Simulation summary

According to MACE-MPA-0 (machine-learned potential), Ag2Sb2O7 [C2/m] (remark: doubtful: it relaxed to a cell whose proportions differ from the given one's by over 8%) has a formation energy of -0.91 eV per atom.

According to PBEsol, ZrPtZnIn [F-43m] has an elastic Debye temperature of 237.3 K.

According to GFN1-xTB (tight binding), Ni<sub>3</sub>PtSi<sub>8</sub> [Pm-3m, no. 221] has a highest zone-centre vibration of the computed cell of 260.5 cm⁻¹.

At the MACE-MPA-0 (machine-learned potential) level, Ru<sub>3</sub>Zn [P4/mmm, no. 123] (remark: without LO-TO splitting) shows a highest zone-center phonon of 209 cm⁻¹.

According to PBEsol, Mg<sub>2</sub>ZrS<sub>3</sub>O [Cm, no. 8] has a volume of 20.8 Å³ per atom.

At the r2SCAN level, MgZr<sub>3</sub> [Pmm2, no. 25] shows a volume of 22.9 Å³ per atom.

At the PBEsol level, InGa<sub>3</sub>N<sub>2</sub>As<sub>2</sub> [R3m, no. 160] shows a density of states within about 0.2 eV of the Fermi level of 0.255 states/eV per atom.

At the PBEsol level, BiSbOS<sub>2</sub> [Ima2, no. 46] shows a hole mass (harmonic mean over directions) of 0.488 m_e.